crystal  case  method  remark  result
SiO2 on (1-100) 4H-SiC  C atom (bonded to 1 H at 1.10 Å and 3 Si at 1.81 to 1.84 Å; bonded to the added H; 0.7 Å into the 4H-SiC from the interface) at interstitial H (charge -1; 1.7 Å into the 4H-SiC from the interface) in a stack  r2SCAN ΔSCF on HSE06 geometries  atoms' shifts narrowly missed their lab check; one small model of the interface  core-level C 1s binding-energy shift (relative to the mean line inside the 4H-SiC without the defect) -0.79 eV
hydroxylated anatase TiO2 (001) facet with 4.7 singly coordinated OH groups per nm²  C atom (in C2H4O; bonded to 3 H and C) of reacted MeCHO (turned into C2H5O2 (with OH from the slab, on Ti)), θ = 0.78 nm⁻²  PBEsol ΔSCF on r2SCAN+rVV10 geometries  not checked against measurements; the real surface's full reconstruction is left out; other products may be lower  core-level C 1s binding-energy shift (relative to C bonded to 3 H and C in gaseous MeCHO) -1.37 eV